Calculated properties

La2ScAu3Ge4 (lanthanum scandium gold germanide) in #115
functional: DFT (r2SCAN)
R(450 nm): 54 %
R(550 nm): 52 %
R(633 nm): 50 %
R(650 nm): 50 %

PbInPuBr6 (lead indium plutonium bromide) in #163
functional: r2SCAN+U
mean Bader atomic volume of lead: 25.7 Å^3
mean Bader atomic volume of indium: 33.5 Å^3
mean Bader atomic volume of plutonium: 21.7 Å^3
mean Bader atomic volume of bromine: 43.2 Å^3

Y2CoNi3Ge4 (yttrium cobalt nickel germanide) in #115
functional: DFT (r2SCAN)
remark: metallic, and in good metals electrons carry most of the heat
K/G: 2.08
speed of longitudinal sound waves: 5.38 km s⁻¹
S-wave velocity V_S: 2.91 km s⁻¹
average acoustic velocity: 3.25 km s⁻¹
Debye temperature (Θ_D): 386 K
minimum lattice thermal conductivity: 0.99 W/(m·K)

BaPtBiSb in Cmcm
functional: r2SCAN+rVV10
abs. cross section per particle volume (small sphere in water, 400–700 nm): 21 μm²/μm³
abs. cross section per particle volume (small sphere in water, 700–1350 nm): 7.4 μm²/μm³